At the r2SCAN with HSE06 band edges level, the point defect V$_{Li}$ in MgLi$_{2}$Br$_{4}$ [#65] (under the most favorable growth conditions for the defect) (remark: further charges may be stable) shows a midgap formation energy of -0.07 eV.
At the r2SCAN+rVV10 level, CrPSe$_{3}$ [#11] shows a magnetization M of 0.6 μ_B/atom.